DFT results

crystal  space group  system  theory  remark  result
TaB2  P6/mmm  Cl(i) diffusion, direction of lowest diffusivity, approximately isotropic  r²SCAN + harmonic transition-state theory  not checked against measurements; the real crystal is probably full of vacancies, unlike this ideal one; the small cell strains the interstitial, raising its energy; the small cell strains the saddle, raising its energy; most of the impurity would be trapped at vacancies, so a measured diffusivity would be lower  log10 of the diffusivity in m²/s (100 °C) -19.9; log10 of the diffusivity in m²/s (400 °C) -13.8; log10 of the diffusivity in m²/s (800 °C) -11.1; activation energy of diffusion (Arrhenius slope at 400 °C) 1.01 eV; log10 of the diffusion prefactor D0 in m²/s (400 °C) -6.2
Ti  P63/mmc  Ar(i) diffusion, along the fastest diffusion direction, in the (001) plane  RPBE + harmonic transition-state theory on rescaled r²SCAN geometries and vibrations  not checked against measurements; most of the impurity would be trapped at vacancies, so a measured diffusivity would be lower  log10 of the diffusivity in m²/s (100 °C) -15.8; log10 of the diffusivity in m²/s (400 °C) -11.3; log10 of the diffusivity in m²/s (800 °C) -9.2; activation energy of diffusion (Arrhenius slope at 400 °C) 0.75 eV; log10 of the diffusion prefactor D0 in m²/s (400 °C) -5.6
WSi2  I4/mmm  C(i) diffusion, along the fastest diffusion direction, in the (001) plane  r²SCAN + harmonic transition-state theory  not checked against measurements; most of the impurity would be trapped at vacancies, so a measured diffusivity would be lower  log10 of the diffusivity in m²/s (100 °C) -17.6; log10 of the diffusivity in m²/s (400 °C) -12.8; log10 of the diffusivity in m²/s (800 °C) -10.6; activation energy of diffusion (Arrhenius slope at 400 °C) 0.80 eV; log10 of the diffusion prefactor D0 in m²/s (400 °C) -6.8
WC  P-6m2  Br(i) diffusion, stable site: Br in place of C, C pushed out, slowest path, the [001] direction  PBEsol + harmonic transition-state theory on rescaled r²SCAN geometries and vibrations  not checked against measurements; the small cell strains the interstitial, raising its energy; the small cell strains the saddle, raising its energy; one saddle of the network is mostly a move of host atoms, with an assumed prefactor; a lower path may have been missed; most of the impurity would be trapped at vacancies, so a measured diffusivity would be lower  log10 of the diffusivity in m²/s (100 °C) -92.8; log10 of the diffusivity in m²/s (400 °C) -54.6; log10 of the diffusivity in m²/s (800 °C) -36.9; activation energy of diffusion (Arrhenius slope at 400 °C) 6.34 eV; log10 of the diffusion prefactor D0 in m²/s (400 °C) -7.2
excess sulfur atom in a-Ru50Ta50  -  averaged over the simulated samples, no tunneling contribution  PBEsol + harmonic transition-state theory on rescaled r²SCAN geometries and vibrations  not checked against measurements; the chain of hops may not join up in DFT; mostly host atoms move at a saddle, so the prefactor is poor; for H in metallic glasses such barriers are mostly above the measured ones; a learned potential made the glass; may be off by several orders of magnitude  log10 of the diffusivity in m²/s (25 °C) -45.6; log10 of the diffusivity in m²/s (100 °C) -37.8; log10 of the diffusivity in m²/s (400 °C) -24.0
Ti2AlN  P63/mmc  O migration by the interstitial mechanism, in the slowest direction, along [001]  r²SCAN+rVV10 + harmonic transition-state theory on rescaled r²SCAN geometries and vibrations  not checked against measurements; one saddle of the network is mostly a move of host atoms, with an assumed prefactor  log10 of the diffusivity in m²/s (100 °C) -81.6; log10 of the diffusivity in m²/s (400 °C) -47.6; log10 of the diffusivity in m²/s (800 °C) -31.8; activation energy of diffusion (Arrhenius slope at 400 °C) 5.65 eV; log10 of the diffusion prefactor D0 in m²/s (400 °C) -5.3
an extra O atom in amorphous NbN  -  mean over cells, no tunneling  PBEsol + harmonic transition-state theory on rescaled r²SCAN geometries and vibrations  not checked against measurements; a most stable site has a host atom moved to another place, and a lower one may have been missed; a cell of the glass isn't fully settled; the settled glass's own saddles weren't calculated, which makes the barrier unsure; for H in metallic glasses such barriers are mostly above the measured ones; a learned potential made the glass; may be off by several orders of magnitude  log10 of the diffusivity in m²/s (25 °C) -54.6; log10 of the diffusivity in m²/s (100 °C) -45.0; log10 of the diffusivity in m²/s (400 °C) -28.0
Ti2N  P42/mnm  Br migration by the interstitial mechanism, in the slowest direction, within the (001) plane  r²SCAN+rVV10 + harmonic transition-state theory on rescaled r²SCAN geometries and vibrations  not checked against measurements; the small cell strains the saddle, raising its energy; one saddle of the network is mostly a move of host atoms, with an assumed prefactor; rough, as the barrier is comparable to kT  log10 of the diffusivity in m²/s (100 °C) -38.9; log10 of the diffusivity in m²/s (400 °C) -24.5; log10 of the diffusivity in m²/s (800 °C) -17.8; activation energy of diffusion (Arrhenius slope at 400 °C) 2.39 eV; log10 of the diffusion prefactor D0 in m²/s (400 °C) -6.6
Ni2Al3  P-3m1  N(i) diffusion, direction of minimum diffusion coefficient: [001]  r²SCAN + harmonic transition-state theory  not checked against measurements; the lowest interstitial has a host atom off its site, which may take a high barrier to reach; in the undisturbed crystal it would dissolve less, bind to vacancies more strongly and perhaps move faster; the barrier within one plane is at rougher settings; one hop wasn't confirmed by a DFT saddle, so a barrier may be higher; reaching this path from the most stable site may cost more  log10 of the diffusivity in m²/s (100 °C) -34.0; log10 of the diffusivity in m²/s (400 °C) -21.7; log10 of the diffusivity in m²/s (800 °C) -16.0; activation energy of diffusion (Arrhenius slope at 400 °C) 2.03 eV; log10 of the diffusion prefactor D0 in m²/s (400 °C) -6.5
Mo3Al  Pm-3n  P(i) diffusion  r²SCAN + harmonic transition-state theory  not checked against measurements; most of the impurity would be trapped at vacancies, so a measured diffusivity would be lower  log10 of the diffusivity in m²/s (100 °C) -10.0; log10 of the diffusivity in m²/s (400 °C) -8.5; log10 of the diffusivity in m²/s (800 °C) -7.9; activation energy of diffusion (Arrhenius slope at 400 °C) 0.24 eV; log10 of the diffusion prefactor D0 in m²/s (400 °C) -6.8
an extra N atom in amorphous Ir45Ta55  -  mean over cells, no tunneling  RPBE + harmonic transition-state theory on rescaled r²SCAN geometries and vibrations  not checked against measurements; for H in metallic glasses such barriers are mostly above the measured ones; a learned potential made the glass; may be off by several orders of magnitude  log10 of the diffusivity in m²/s (25 °C) -53.1; log10 of the diffusivity in m²/s (100 °C) -43.8; log10 of the diffusivity in m²/s (400 °C) -27.2
Ta2C  P-3m1  O migration by the interstitial mechanism, in the fastest direction, within the (001) plane  PBEsol + harmonic transition-state theory on rescaled r²SCAN geometries and vibrations  not checked against measurements; one saddle of the network is mostly a move of host atoms, with an assumed prefactor  log10 of the diffusivity in m²/s (100 °C) -29.8; log10 of the diffusivity in m²/s (400 °C) -19.3; log10 of the diffusivity in m²/s (800 °C) -14.4; activation energy of diffusion (Arrhenius slope at 400 °C) 1.74 eV; log10 of the diffusion prefactor D0 in m²/s (400 °C) -6.3